Relaxed structures from a DFT study of these cases:
- an N dangling bond (backed by two Si and one Ga) with added F near the interface of Si3N4 on the polar faces of GaN
- an N dangling bond (backed by two Si and one Ga) near the interface of Si3N4 on the polar faces of GaN

They can include metastable forms and reference structures, such as a clean host or a free molecule. Learned potentials proposed many of the starting structures, and made any amorphous part.

A periodic cell (FGa75H21N146Si50, net moment 1 μB), relaxed in r2SCAN:
293
Lattice="11.4786 0 0 -0.4415 11.4701 0 -0.2932 -0.2245 23.9293" pbc="T T T"
H 7.217 10.328 0.033
N 10.163 1.21 0.487
N 9.16 4.379 0.692
N 0.006 6.577 0.69
N 6.994 1.956 0.806
N 3.839 2.721 0.849
N 6.137 4.98 0.751
N 10.535 9.611 0.804
N 4.322 11.098 0.812
N 1.688 0.418 0.851
N 0.756 3.563 0.878
N 3.037 5.771 0.877
N 8.298 7.351 0.948
N 5.254 8.074 0.891
N 2.161 8.842 0.878
N 7.416 10.395 1.021
Ga 8.735 2.488 1.265
Ga 9.232 10.956 1.334
Ga 0.407 1.665 1.376
Ga 5.695 3.171 1.401
Ga 4.744 6.252 1.398
Ga 1.779 7.02 1.423
Ga 10.118 7.827 1.403
Ga 0.839 10.17 1.401
Ga 6.537 0.272 1.476
Ga 3.375 0.904 1.455
Ga 2.579 4.079 1.485
Ga 10.915 4.836 1.471
Ga 7.842 5.551 1.464
Ga 3.911 9.337 1.495
Ga 6.987 8.607 1.557
N 0.354 1.73 3.35
N 8.791 2.494 3.283
N 10.098 7.84 3.35
N 9.217 10.927 3.31
N 6.534 0.192 3.42
N 3.472 0.943 3.408
N 5.654 3.254 3.366
N 2.567 3.993 3.424
N 10.954 4.811 3.382
N 7.871 5.54 3.387
N 4.81 6.308 3.376
N 1.69 7.078 3.394
N 3.907 9.359 3.417
N 0.809 10.116 3.375
N 6.995 8.605 3.463
Ga 1.681 0.444 3.99
Ga 10.088 1.228 3.997
Ga 7.01 1.993 3.967
Ga 3.903 2.727 4.028
Ga 0.8 3.495 4.011
Ga 9.197 4.253 4.001
Ga 6.097 5.022 4.015
Ga 3.027 5.795 3.994
Ga -0.06 6.587 4.035
Ga 8.338 7.325 4.024
Ga 2.121 8.857 4.029
Ga 10.527 9.642 3.99
Ga 7.453 10.417 4.01
Ga 5.223 8.074 4.051
Ga 4.341 11.151 4.056
N 7.005 1.983 5.937
N 9.207 4.264 5.947
N 10.523 9.644 5.945
N 1.685 0.454 5.961
N 10.089 1.219 5.961
N 3.904 2.736 5.978
N 0.808 3.5 5.963
N 6.111 5.022 5.957
N 3.022 5.794 5.955
N -0.072 6.573 5.979
N 8.334 7.334 5.962
N 5.222 8.086 5.986
N 2.128 8.87 5.976
N 7.451 10.408 5.959
N 4.341 11.154 6
Ga 6.558 0.205 6.593
Ga 3.444 0.961 6.615
Ga 0.375 1.724 6.626
Ga 8.759 2.483 6.594
Ga 5.672 3.238 6.595
Ga 2.576 4.011 6.598
Ga 10.974 4.774 6.589
Ga 7.876 5.542 6.563
Ga 4.786 6.289 6.592
Ga 1.712 7.077 6.587
Ga 10.094 7.873 6.594
Ga 6.998 8.62 6.566
Ga 3.896 9.365 6.604
Ga 0.806 10.149 6.61
Ga 9.209 10.909 6.609
N 8.757 2.491 8.546
N 5.668 3.231 8.548
N 10.989 4.775 8.538
N 7.874 5.552 8.498
N 4.795 6.275 8.536
N 1.718 7.081 8.531
N 10.097 7.903 8.541
N 6.993 8.626 8.505
N 3.898 9.353 8.545
N 6.55 0.194 8.554
N 3.444 0.965 8.568
N 0.384 1.724 8.598
N 2.577 4.006 8.554
N 0.814 10.152 8.575
N 9.206 10.912 8.568
Ga 9.203 4.294 9.129
Ga -0.066 6.589 9.099
Ga 8.318 7.344 9.097
Ga 5.24 8.068 9.118
Ga 10.084 1.226 9.203
Ga 6.994 1.973 9.193
Ga 3.899 2.744 9.215
Ga 0.835 3.507 9.241
Ga 6.129 5.008 9.165
Ga 3.023 5.785 9.175
Ga 2.13 8.864 9.185
Ga 7.437 10.392 9.18
Ga 4.322 11.147 9.154
Ga 1.706 0.444 9.27
Ga 10.542 9.684 9.253
N -0.084 6.628 11.012
N 8.313 7.361 11.007
N 5.255 8.025 11.049
N 10.064 1.243 11.146
N 9.201 4.338 11.051
N 6.144 4.975 11.12
N 3.019 5.784 11.119
N 2.143 8.849 11.144
N 7.421 10.385 11.149
N 4.285 11.107 11.088
N 1.719 0.436 11.247
N 6.997 1.954 11.163
N 3.902 2.749 11.168
N 0.836 3.525 11.239
N 10.551 9.751 11.276
Ga 10.966 4.859 11.643
Ga 10.055 7.907 11.636
Ga 6.477 0.152 11.717
Ga 8.775 2.569 11.707
Ga 7.875 5.612 11.729
Ga 4.8 6.24 11.71
Ga 1.672 7.039 11.683
Ga 6.994 8.578 11.698
Ga 3.951 9.291 11.653
Ga 5.669 3.207 11.783
Ga 3.489 0.961 11.858
Ga 0.355 1.712 11.861
Ga 2.616 4.043 11.927
Ga 9.12 10.992 11.854
Ga 0.914 10.124 11.969
H 3.755 1.104 13.441
H 0.253 1.507 13.398
N 9.931 7.874 13.522
N 6.085 -0.029 13.552
N 8.94 2.961 13.558
N 10.813 5.238 13.568
N 8.095 5.768 13.648
N 5.002 6.102 13.62
N 1.384 7.175 13.581
N 6.981 8.279 13.601
N 4.106 8.737 13.623
N 2.987 4.239 13.797
N 9.015 -0.057 13.905
N 5.595 3.117 13.872
N 1.576 9.863 13.945
H 4.325 9.686 13.975
H 6.573 3.35 14.089
H 0.005 4.605 14.05
Si 9.188 4.58 14.106
Si -0.255 6.935 14.08
Si 8.396 7.417 14.148
Si 5.486 7.622 14.183
Si 2.435 8.389 14.223
Si 4.587 4.628 14.386
H 9.31 10.921 14.446
H 0.447 2.652 14.501
Si 5.6 1.312 14.584
Si 6.952 11.145 14.614
Si 8.852 1.685 14.681
N 0.561 3.406 15.181
N 7.266 1.345 15.266
Si 2.183 3.881 15.255
Si 0.956 10.545 15.336
N 1.523 0.749 15.594
N 10.122 1.752 15.813
N 9.341 4.368 15.756
N -0.198 7.115 15.813
N 2.783 7.819 15.814
N 10.741 10.535 15.779
N 4.647 0.431 15.928
N 3.363 2.72 15.877
N 5.632 7.704 15.904
N 8.521 7.821 15.881
N 6.581 10.15 15.935
N 4.794 4.77 16.135
Si -0.128 0.742 16.339
Si 3.007 1.168 16.345
Si 10.643 3.381 16.27
N 2.069 5.276 16.312
Si 1.423 6.815 16.288
H 9.155 5.1 16.425
Si 7.057 8.557 16.45
Si 4.236 7.926 16.827
Si 9.94 7.559 16.904
Si 5.274 10.851 16.926
Si 4.529 3.294 17.021
N 1.398 9.956 17.047
H 6.396 2.027 17.091
Si 3.515 5.341 17.229
Si -0.303 10.148 17.407
N 4.156 9.531 17.534
N 5.654 2.288 17.747
H 6.942 6.238 17.685
N 10.88 3.573 17.849
F 1.348 7.323 17.802
N 2.554 1.362 17.992
N 9.578 6.323 18.04
N 10.469 8.797 18.044
N -0.165 0.27 18.073
N 4.027 6.723 18.078
N 7.147 8.79 18.147
Si 2.528 9.384 18.123
N 6.851 0.084 18.193
N 3.457 3.986 18.232
H 1.876 0.688 18.324
H 8.547 1.678 18.573
Si 7.998 5.955 18.667
Si 7.439 10.356 18.888
Si 2.553 2.765 18.991
Si 9.684 3.539 18.992
N 8.055 4.288 19.028
Si 5.916 1.253 19.178
N 9.222 1.879 19.313
Si 10.301 0.581 19.514
Si 10.565 6.192 19.477
N 9.051 10.508 19.554
N 0.793 6.013 19.738
Si 6.647 8.167 19.715
N 2.027 8.838 19.662
Si 4.462 6.429 19.822
Si 10.208 9.147 19.757
N 4.931 -0.064 19.956
N 1.16 2.993 20.009
N 5.433 4.935 20.134
N 3.67 2.353 20.21
N 10.295 4.621 20.187
N 7.605 6.835 20.161
N 5.036 8.026 20.224
Si 7.021 4.036 20.344
N 6.691 9.812 20.328
N 6.279 2.475 20.383
N 10.05 7.588 20.376
N 2.116 0.305 20.605
Si 0.494 4.498 20.55
Si 1.684 7.218 20.584
Si 3.75 0.776 20.829
Si 4.808 3.422 20.754
N 3.084 6.29 20.813
N -0.068 9.839 20.845
Si 4.848 9.776 20.837
Si 1.674 10.086 20.85
Si 1.093 1.594 21.112
N 10.963 0.912 21.19
H -0.482 10.675 21.273
Si 8.758 7.311 21.479
N 3.179 9.88 21.8
Si 7.32 10.091 21.928
H 0.273 8.367 22.038
N 7.374 4.298 22.104
N 0.798 7.495 22.113
N 8.384 0.262 22.203
N 0.605 4.817 22.285
N 8.248 8.714 22.272
N 4.507 3.677 22.427
N 5.585 10.175 22.426
H 7.569 0.788 22.541
N 4.102 0.961 22.497
N 9.526 6.038 22.492
Si 9.801 1.24 22.552
N 1.66 2.31 22.584
N 10.112 2.989 22.59
H 5.546 6.136 22.558
Si 8.961 4.369 22.826
Si -0.202 6.242 22.838
Si 5.811 4.728 22.923
Si 4.097 10.854 23
Si 3.426 2.432 23.053
Si 0.358 3.346 23.091
H 10.162 9.362 23.712
H 4.995 7.906 23.8
H 1.893 8.554 23.785
H 7.984 7.256 23.863

A periodic cell (FGa75H21N146Si50, charge +1), relaxed in HSE06:
293
Lattice="11.4786 0 0 -0.4415 11.4701 0 -0.2932 -0.2245 23.9293" pbc="T T T"
N 10.217 1.223 0.436
N 9.173 4.346 0.711
N 7.023 1.938 0.8
N 3.897 2.723 0.828
N 0.8 3.554 0.849
N 6.164 4.974 0.758
N -0.042 6.472 0.84
N 4.382 11.072 0.752
N 1.736 0.415 0.854
N 3.068 5.764 0.885
N 5.287 8.066 0.899
N 2.209 8.828 0.909
N 10.562 9.606 0.944
N 8.338 7.332 0.956
N 7.473 10.382 0.976
Ga 8.753 2.462 1.279
Ga 3.429 0.896 1.432
Ga 0.461 1.666 1.365
Ga 5.736 3.158 1.421
Ga 4.767 6.248 1.429
Ga 9.264 10.972 1.373
Ga 6.584 0.252 1.474
Ga 2.618 4.066 1.491
Ga 10.933 4.746 1.545
Ga 7.864 5.531 1.503
Ga 1.796 6.981 1.469
Ga 10.141 7.807 1.513
Ga 3.967 9.341 1.529
Ga 0.884 10.188 1.455
Ga 7.024 8.604 1.554
N 0.373 1.718 3.337
N 8.807 2.479 3.281
N 9.227 10.928 3.329
N 6.552 0.174 3.406
N 3.5 0.931 3.385
N 5.674 3.243 3.368
N 2.583 3.98 3.421
N 10.964 4.771 3.433
N 7.885 5.527 3.408
N 4.824 6.299 3.389
N 1.7 7.065 3.412
N 10.104 7.825 3.422
N 3.929 9.354 3.432
N 0.833 10.107 3.402
N 7.016 8.595 3.454
Ga 1.707 0.44 3.998
Ga 10.109 1.224 4.013
Ga 7.023 1.973 3.975
Ga 3.919 2.713 4.032
Ga 0.823 3.47 4.04
Ga 9.201 4.232 4.036
Ga 6.106 5.01 4.036
Ga 3.04 5.78 4.016
Ga 10.542 9.641 4.021
Ga 7.465 10.406 4.029
Ga -0.048 6.56 4.07
Ga 8.339 7.314 4.066
Ga 5.243 8.066 4.068
Ga 2.139 8.846 4.054
Ga 4.359 11.147 4.069
N 7.001 1.966 5.931
N 1.689 0.443 5.958
N 10.091 1.208 5.962
N 3.901 2.723 5.971
N 0.81 3.486 5.975
N 9.199 4.252 5.964
N 6.104 5.013 5.965
N 3.017 5.784 5.962
N -0.073 6.56 5.997
N 8.325 7.326 5.987
N 5.22 8.078 5.991
N 2.126 8.858 5.984
N 10.523 9.635 5.96
N 7.446 10.395 5.966
N 4.34 11.145 6
Ga 6.552 0.192 6.608
Ga 3.442 0.95 6.626
Ga 0.377 1.707 6.635
Ga 8.753 2.466 6.597
Ga 5.666 3.222 6.595
Ga 2.578 4 6.61
Ga 10.973 4.763 6.606
Ga 7.867 5.532 6.582
Ga 4.777 6.283 6.606
Ga 1.707 7.068 6.609
Ga 10.092 7.862 6.615
Ga 6.988 8.612 6.593
Ga 3.889 9.357 6.616
Ga 0.806 10.139 6.629
Ga 9.206 10.896 6.62
N 8.735 2.474 8.532
N 5.645 3.218 8.534
N 10.971 4.773 8.544
N 7.851 5.545 8.505
N 4.764 6.274 8.541
N 1.696 7.077 8.54
N 6.964 8.617 8.524
N 3.867 9.346 8.545
N 6.526 0.181 8.559
N 3.424 0.952 8.568
N 0.368 1.708 8.588
N 2.562 4 8.553
N 10.081 7.891 8.553
N 0.793 10.138 8.584
N 9.187 10.893 8.566
Ga 9.181 4.276 9.112
Ga 6.095 4.997 9.148
Ga -0.079 6.588 9.129
Ga 8.302 7.34 9.106
Ga 5.2 8.068 9.133
Ga 10.065 1.21 9.185
Ga 6.971 1.966 9.186
Ga 3.877 2.73 9.212
Ga 0.815 3.494 9.226
Ga 2.988 5.782 9.191
Ga 2.107 8.854 9.216
Ga 7.419 10.385 9.188
Ga 4.294 11.129 9.169
Ga 1.685 0.428 9.281
Ga 10.522 9.67 9.275
N 9.165 4.311 11.025
N -0.101 6.629 11.043
N 8.285 7.359 11.012
N 10.03 1.224 11.108
N 6.962 1.955 11.146
N 6.089 4.965 11.089
N 2.963 5.785 11.127
N 5.186 8.033 11.062
N 4.243 11.084 11.096
N 1.679 0.418 11.243
N 3.865 2.737 11.156
N 0.795 3.514 11.202
N 2.098 8.841 11.166
N 7.393 10.379 11.151
N 10.51 9.733 11.292
Ga 10.928 4.846 11.603
Ga 6.439 0.151 11.69
Ga 8.75 2.537 11.682
Ga 7.829 5.586 11.653
Ga 4.752 6.234 11.682
Ga 10.03 7.894 11.68
Ga 6.937 8.571 11.671
Ga 3.882 9.281 11.724
Ga 0.315 1.705 11.83
Ga 5.629 3.2 11.765
Ga 1.646 7.053 11.776
Ga 9.096 10.992 11.845
Ga 3.447 0.948 11.856
Ga 2.562 4.027 11.889
Ga 0.867 10.11 12.003
H 3.681 1.085 13.432
H 0.155 1.526 13.356
N 6.079 0.017 13.518
N 8.966 2.912 13.528
N 10.751 5.187 13.516
N 6.876 8.22 13.548
N 8.009 5.695 13.557
N 4.92 6.08 13.584
N 9.882 7.793 13.573
N 1.349 7.174 13.685
N 3.973 8.696 13.728
N 2.892 4.211 13.764
N 9.029 -0.008 13.909
N 5.53 3.128 13.864
N 1.429 9.864 13.95
H -0.07 4.525 13.97
Si 9.123 4.54 14.019
H 6.491 3.402 14.092
Si -0.281 6.83 14.122
Si 8.281 7.327 14.056
H 4.214 9.627 14.101
Si 5.387 7.589 14.159
Si 4.475 4.618 14.319
Si 2.274 8.424 14.44
H 9.313 10.943 14.449
H 0.385 2.589 14.52
Si 5.582 1.337 14.573
Si 6.952 11.194 14.555
Si 8.835 1.706 14.714
N 0.454 3.426 15.107
N 7.249 1.37 15.244
Si 2.108 3.825 15.222
Si 0.861 10.671 15.3
N 1.216 0.916 15.397
N 9.146 4.315 15.695
N -0.447 6.794 15.841
N 8.3 7.673 15.762
N 10.626 10.497 15.771
N 4.678 0.529 15.878
N 3.227 2.638 15.862
N 5.569 7.643 15.894
N 6.61 10.168 15.85
N 10.018 1.808 15.995
N 4.616 4.806 16.057
Si 10.551 3.45 16.151
H 8.971 5.138 16.249
N 2.668 8.262 16.176
N 1.922 5.267 16.27
Si -0.196 0.716 16.37
Si 2.801 1.016 16.352
Si 6.974 8.568 16.354
Si 9.807 7.778 16.553
N 1.873 10.752 16.694
Si 4.252 8.059 16.819
N 10.151 9.498 16.753
Si 5.317 10.953 16.803
Si 4.405 3.293 16.927
Si 0.459 5.801 16.942
H 6.356 2.134 16.975
Si 3.374 5.396 17.122
N 11.023 4.347 17.527
Si 2.636 9.583 17.513
N 4.376 9.646 17.493
N 5.656 2.432 17.661
H 6.984 6.275 17.822
N 2.458 1.514 17.977
N 6.838 0.2 18.069
N -0.116 0.458 18.094
N 3.75 6.835 18.113
N 9.582 6.942 18.08
N 7.142 8.844 18.07
N 3.481 4.095 18.194
Si 10.291 10.341 18.202
N 0.778 6.896 18.272
H 2.026 0.765 18.491
H 8.795 2.405 18.73
Si 8.152 6.262 18.72
Si 7.387 10.471 18.733
Si 2.667 2.856 18.968
Si 10.171 4.107 19.027
Si 2.211 7.333 19.048
Si 5.948 1.374 19.05
F -0.23 9.445 19.054
N 9.687 2.461 19.212
Si 10.852 6.781 19.245
N 2.258 9.068 19.227
N 8.974 10.926 19.164
N 8.482 4.685 19.283
Si 10.358 0.937 19.459
Si 6.634 8.238 19.634
Si 4.376 6.357 19.91
N 5.113 0.025 19.955
N -0.377 5.219 19.956
N 3.899 2.374 20.075
N 1.371 3.205 20.067
N 5.496 5.018 20.145
N 6.501 2.612 20.235
N 7.681 7.039 20.221
N 5.047 7.986 20.2
Si 7.209 4.184 20.349
N 2.576 6.12 20.273
N 6.814 9.842 20.264
N 2.257 0.381 20.508
N 10.317 7.718 20.511
Si 4.993 3.438 20.706
Si 1.175 4.883 20.672
Si 1.925 10.107 20.719
Si 3.886 0.823 20.772
Si 4.976 9.858 20.777
N 11.085 1.016 21.115
Si 1.242 1.695 21.057
Si 8.9 7.295 21.383
H -0.044 10.95 21.352
N 0.383 10.033 21.507
Si 10.719 8.844 21.672
N 3.395 9.91 21.672
Si 7.527 10.237 21.812
N 8.524 0.406 22.032
N 7.397 4.314 22.125
N 8.853 9 22.072
H 7.683 0.928 22.294
N 4.585 3.68 22.367
N 0.738 4.998 22.384
N 5.787 10.213 22.371
N 4.194 0.981 22.459
Si 9.934 1.328 22.528
N 10.198 3.083 22.537
N 9.479 5.982 22.465
N 1.76 2.392 22.552
H 5.577 6.143 22.576
N 0.09 7.816 22.709
Si 8.959 4.344 22.878
Si 5.847 4.732 22.944
Si 4.247 10.879 22.946
Si 3.515 2.442 23.038
Si -0.339 6.224 23.014
Si 0.455 3.443 23.059
H 0.581 8.249 23.465
H 5.006 7.885 23.811
H 2.092 8.641 23.835
H 8.082 7.109 23.872
H 10.177 9.338 23.866
H 6.957 10.114 23.918

A periodic cell (FGa75H21N146Si50, net moment 1 μB), relaxed in HSE06:
293
Lattice="11.4786 0 0 -0.4415 11.4701 0 -0.2932 -0.2245 23.9293" pbc="T T T"
N 10.191 1.261 0.434
N 0.061 6.631 0.548
N 9.207 4.438 0.683
N 1.711 0.428 0.843
N 7.028 1.974 0.81
N 3.868 2.725 0.835
N 0.792 3.574 0.84
N 6.159 4.992 0.767
N 2.193 8.865 0.846
N 10.565 9.639 0.801
N 4.364 11.105 0.794
N 3.079 5.781 0.883
N 8.332 7.364 0.907
N 5.283 8.085 0.891
N 7.457 10.405 0.964
Ga 8.769 2.518 1.254
Ga 9.262 10.988 1.305
Ga 3.403 0.91 1.444
Ga 0.435 1.686 1.358
Ga 5.717 3.178 1.407
Ga 10.98 4.88 1.421
Ga 4.773 6.266 1.422
Ga 1.81 7.036 1.376
Ga 10.17 7.841 1.359
Ga 0.868 10.184 1.411
Ga 6.578 0.28 1.467
Ga 2.61 4.088 1.471
Ga 7.864 5.565 1.479
Ga 7.019 8.627 1.538
Ga 3.942 9.352 1.493
N 0.371 1.74 3.333
N 8.814 2.51 3.268
N 10.982 4.832 3.34
N 10.116 7.845 3.312
N 9.233 10.94 3.285
N 6.555 0.195 3.407
N 3.489 0.947 3.397
N 5.669 3.259 3.366
N 2.584 4.001 3.41
N 7.887 5.551 3.388
N 4.828 6.318 3.388
N 1.703 7.091 3.356
N 7.019 8.613 3.441
N 3.924 9.367 3.411
N 0.829 10.124 3.373
Ga 1.698 0.452 3.992
Ga 10.106 1.236 3.99
Ga 7.028 1.998 3.962
Ga 3.914 2.731 4.028
Ga 0.816 3.507 4
Ga 9.227 4.268 3.988
Ga 6.11 5.027 4.024
Ga 3.034 5.806 3.986
Ga -0.04 6.6 4.022
Ga 8.361 7.337 4.021
Ga 2.136 8.861 4.028
Ga 10.541 9.649 3.977
Ga 7.474 10.424 4.008
Ga 5.244 8.086 4.054
Ga 4.358 11.159 4.056
N 7.008 1.979 5.928
N 9.216 4.267 5.934
N 3.019 5.799 5.947
N 10.527 9.641 5.933
N 1.689 0.45 5.961
N 10.095 1.213 5.95
N 3.901 2.733 5.975
N 0.809 3.502 5.952
N 6.112 5.024 5.96
N -0.067 6.578 5.964
N 8.341 7.339 5.957
N 5.227 8.091 5.986
N 2.129 8.869 5.972
N 7.456 10.405 5.956
N 4.343 11.154 5.996
Ga 6.559 0.2 6.6
Ga 3.445 0.957 6.627
Ga 0.379 1.722 6.627
Ga 8.763 2.48 6.584
Ga 5.671 3.233 6.591
Ga 2.577 4.015 6.6
Ga 10.981 4.781 6.591
Ga 7.881 5.544 6.562
Ga 4.78 6.294 6.597
Ga 1.711 7.08 6.6
Ga 10.101 7.872 6.605
Ga 7 8.619 6.581
Ga 3.892 9.366 6.615
Ga 0.806 10.144 6.625
Ga 9.215 10.902 6.615
N 8.747 2.474 8.531
N 5.653 3.218 8.536
N 10.983 4.777 8.537
N 7.865 5.548 8.494
N 4.771 6.276 8.538
N 1.703 7.079 8.54
N 6.977 8.616 8.52
N 6.535 0.178 8.558
N 3.432 0.951 8.58
N 0.377 1.712 8.596
N 2.567 4.005 8.555
N 10.094 7.893 8.55
N 3.872 9.346 8.551
N 0.798 10.135 8.593
N 9.202 10.892 8.572
Ga 9.194 4.278 9.111
Ga 6.106 5 9.145
Ga -0.07 6.588 9.141
Ga 8.316 7.34 9.112
Ga 5.21 8.069 9.139
Ga 10.075 1.208 9.2
Ga 6.978 1.962 9.186
Ga 3.883 2.735 9.22
Ga 0.824 3.498 9.239
Ga 2.997 5.787 9.202
Ga 2.113 8.851 9.236
Ga 7.43 10.384 9.195
Ga 4.305 11.126 9.183
Ga 1.692 0.424 9.294
Ga 10.531 9.665 9.299
N 9.18 4.302 11.026
N 8.307 7.352 11.021
N 10.045 1.213 11.138
N 6.967 1.939 11.149
N 6.103 4.958 11.089
N 2.976 5.785 11.145
N -0.089 6.616 11.057
N 5.2 8.027 11.07
N 4.256 11.071 11.117
N 3.872 2.735 11.173
N 0.811 3.507 11.228
N 2.105 8.825 11.196
N 7.405 10.373 11.162
N 1.691 0.401 11.272
N 10.524 9.718 11.331
Ga 10.936 4.84 11.633
Ga 6.453 0.135 11.724
Ga 8.751 2.532 11.688
Ga 7.844 5.578 11.663
Ga 4.771 6.228 11.706
Ga 10.049 7.872 11.731
Ga 6.955 8.561 11.689
Ga 5.642 3.193 11.776
Ga 1.647 7.036 11.822
Ga 3.893 9.262 11.759
Ga 3.464 0.941 11.868
Ga 0.333 1.694 11.856
Ga 2.581 4.033 11.928
Ga 9.101 10.977 11.89
Ga 0.888 10.087 12.059
H 3.71 1.081 13.45
H 0.207 1.517 13.401
N 8.918 2.904 13.535
N 6.092 -0.01 13.558
N 10.758 5.152 13.557
N 8.02 5.681 13.561
N 4.966 6.071 13.602
N 9.904 7.749 13.621
N 6.902 8.222 13.56
N 1.349 7.111 13.735
N 2.926 4.242 13.807
N 3.977 8.662 13.75
N 5.554 3.103 13.873
N 9.012 -0.031 13.955
H -0.054 4.498 13.992
Si 9.117 4.524 14.046
N 1.459 9.789 14.041
H 6.523 3.359 14.089
Si 8.29 7.311 14.088
H 4.194 9.587 14.146
Si -0.275 6.792 14.227
Si 5.412 7.59 14.193
Si 4.529 4.616 14.362
H 0.436 2.641 14.504
Si 2.3 8.33 14.517
H 9.308 10.958 14.532
Si 5.592 1.31 14.597
Si 6.944 11.155 14.634
Si 8.824 1.694 14.722
N 0.534 3.403 15.177
N 7.242 1.348 15.298
Si 2.158 3.897 15.285
Si 0.795 10.539 15.378
N 1.485 0.754 15.582
N 9.169 4.32 15.72
N 8.28 7.603 15.789
N 10.596 10.662 15.761
N 4.646 0.448 15.919
N 10.076 1.861 15.909
N 3.337 2.717 15.866
N 5.587 7.661 15.902
N 6.567 10.134 15.927
N -0.433 6.734 15.961
N 4.697 4.802 16.093
Si 10.586 3.481 16.182
N 2.726 8.082 16.214
Si -0.158 0.796 16.329
Si 2.994 1.152 16.306
H 8.952 5.113 16.301
N 1.958 5.258 16.407
Si 6.984 8.527 16.425
Si 9.701 7.541 16.72
Si 4.295 7.963 16.911
Si 5.264 10.845 16.935
H 6.403 2.022 17.042
Si 4.521 3.312 16.985
N 1.167 9.992 17.032
Si 0.5 5.794 17.127
Si 3.452 5.385 17.213
N 9.805 9.088 17.375
N 11.05 4.277 17.605
N 4.194 9.595 17.574
Si -0.46 10.215 17.574
N 5.69 2.33 17.71
Si 2.443 9.191 17.712
H 6.816 6.146 17.946
N -0.223 0.434 18.033
N 2.615 1.34 17.969
N 9.432 6.559 18.107
N 4.044 6.711 18.108
N 7.055 8.759 18.145
N 6.889 0.102 18.171
N 3.511 3.995 18.215
H 2.077 0.598 18.39
N 0.673 6.891 18.512
H 8.698 2.288 18.843
Si 7.985 6.093 18.84
Si 7.454 10.35 18.857
Si 2.673 2.733 18.955
Si 5.957 1.272 19.139
Si 10.094 3.998 19.064
N 9.647 2.331 19.195
F -0.202 9.788 19.209
Si 10.658 6.686 19.31
N 8.385 4.527 19.365
Si 10.346 0.791 19.455
N 2.126 8.897 19.526
Si 6.518 8.162 19.713
N 8.982 10.78 19.674
Si 4.286 6.298 19.818
N 5.015 -0.04 19.975
N 1.286 3.043 19.969
N 10.994 5.124 20.038
Si 1.639 7.287 19.984
N 3.789 2.327 20.175
N 5.452 4.943 20.183
N 6.413 2.522 20.33
N 2.582 5.853 20.251
N 7.581 6.97 20.311
N 4.927 7.939 20.291
N 10.076 7.922 20.309
N 6.665 9.788 20.299
Si 7.127 4.092 20.428
N 2.156 0.297 20.546
Si 1.147 4.686 20.604
Si 4.912 3.392 20.746
Si 10.017 9.593 20.675
Si 3.794 0.753 20.806
Si 4.834 9.771 20.816
Si 1.743 10.065 20.846
Si 1.15 1.605 21.065
N 11.001 0.988 21.156
Si 8.861 7.43 21.389
N 0.804 7.317 21.609
N 0.092 9.871 21.569
H 0.39 8.253 21.724
N 3.253 9.904 21.781
Si 7.349 10.323 21.804
N 8.691 9.145 21.954
N 8.357 0.477 22.14
N 7.394 4.335 22.171
N 0.8 4.824 22.316
H 0.041 10.53 22.338
N 4.556 3.656 22.415
N 9.581 6.099 22.365
N 5.665 10.203 22.403
N 4.131 0.96 22.482
Si 9.841 1.352 22.498
N 1.71 2.309 22.546
N 10.155 3.1 22.536
H 7.577 0.979 22.576
H 5.526 6.142 22.58
Si -0.104 6.239 22.653
Si 8.993 4.442 22.839
Si 5.817 4.739 22.944
Si 3.465 2.424 23.039
Si 0.421 3.365 23.049
Si 4.162 10.873 22.984
H 10.243 9.397 23.71
H 8.017 7.127 23.822
H 5.002 7.896 23.801
H 1.953 8.642 23.756
H 6.93 10.119 23.91
